DFT results

| crystal | system | method | remark | relative energy with respect to the wurtzite phase [meV per formula unit] |
|---|---|---|---|---|
| rs-AlN doped with 6.25 cat.% Ca and compensated by V_N on 2.08% of the N sites | stress-free, Al₄₅Ca₃N₄₇ SQS supercell, one configuration | DFT-PBEsol | the same calculation in r2SCAN+rVV10 missed its lab check | 194.6 |
| zinc blende AlN with B on 8.33% of the cation sites and Y on 8.33% of the cation sites | stress-free, one quasi-random Al40B4Y4N48 cell | HSE06 on r2SCAN+rVV10 geometries | not checked against measurements | 56.1 |
| zinc blende GaN with Mg on 6.25% of the cation sites and Mo on 2.08% of the cation sites | stress-free, one quasi-random Ga44Mg3MoN48 cell | DFT (LDA) | not checked against measurements | 5.3 |
| zinc blende ZnO with Li on 8.33% of the cation sites and B on 8.33% of the cation sites | stress-free, one quasi-random Zn40Li4B4O48 cell | r2SCAN+rVV10 | not checked against measurements | -17.0 |
| rock salt Zn0.67Mg0.33O with Se on 4.17% of the anion sites | stress-free, one quasi-random Zn32Mg16O46Se2 cell | r2SCAN+rVV10 | this method missed its lab check | 84.5 |
| Al-substituted ZnO in the zinc blende structure, 8.33% of cation sites, charge-balanced by empty cation sites (4.17% of cation sites) | stress-free, Zn₄₂Al₄O₄₈ SQS supercell, one configuration | r2SCAN+rVV10 | not checked against measurements | 22.1 |
| layered hexagonal phase of GaN containing beryllium at 16.7% and zirconium at 16.7% of the cation sites, constrained to stay flat | stress-free, Ga₃₂Be₈Zr₈N₄₈ SQS supercell, one configuration | DFT (LDA) | not checked against measurements | 283.5 |
| layered hexagonal phase of Al₀.₇₅Sc₀.₂₅N containing magnesium at 4.17% and silicon at 4.17% of the cation sites, constrained to stay flat | stress-free, Al₃₂Sc₁₂Si₂Mg₂N₄₈ SQS supercell, one configuration | DFT-PBEsol | not checked against measurements | 78.4 |
| zinc blende GaN with Ca on 12.5% of the cation sites and Ge on 12.5% of the cation sites | stress-free, one quasi-random Ga36Ca6Ge6N48 cell | DFT (r2SCAN) | not checked against measurements | 4.1 |
| NaCl-type ZnS with Mg substituting 33.3% of the cations | stress-free, Zn₃₂Mg₁₆S₄₈ SQS supercell, one configuration | DFT-PBEsol | the same calculation in r2SCAN+rVV10 missed its lab check | 310.9 |
| h-BN-like ZnO with 16.7% Co substitution on the cation sublattice, layers constrained to be planar | stress-free, Zn₄₀Co₈O₄₈ SQS supercell, one configuration | DFT-PBEsol | not checked against measurements; a structure has almost no gap, so the k-mesh may be too coarse | 126.0 |
| B3-type GaN with cation-site occupancies of 12.5% Zn and 4.17% W | stress-free, Ga₄₀Zn₆W₂N₄₈ SQS supercell, one configuration | DFT-PBEsol | not checked against measurements | 1.8 |